First-principles data

Task: estimate the r2SCAN result for AlCuSr₂ [#160] (remark: doubtful).
Answer: mean Fermi velocity 3.229 10⁵ m/s

Q: What does PBEsol give for CsTlCu2Br3Cl [P1] (+2.4% biaxial strain in the (001) plane, other dimensions held)?
A: The energy relative to the unstrained cell is 2.692 meV/atom and the mean in-plane stress, positive in tension is 0.505 GPa.

Q: What does PBEsol give for ScPd2Ag [P4/mmm]?
A: The volume is 16 Å³ per atom.

Q: What does SevenNet-0 (machine-learned potential) give for ordered CaZn₀.₅Cd₁.₅GaAl [#5] (+2.25% shear strain between [001] and [010]) (remark: without LO-TO splitting)?
A: The top optical phonon is 242 cm⁻¹.

Task: estimate the vdW-DF-cx result for PtMnO₃ [#148].
Answer: net moment 0.0 μB per atom

Task: estimate the r2SCAN result for Pt₃V₂ [#139].
Answer: density of states within about 0.2 eV of the Fermi level 0.648 states/eV per atom

Task: estimate the PBEsol+U result for CrAuO₂ [#63].
Answer: net moment 0.0 μB per atom

Task: estimate the PBEsol result for ordered Ga₀.₈Al₀.₂As [#160].
Answer: volume 23 Å³ per atom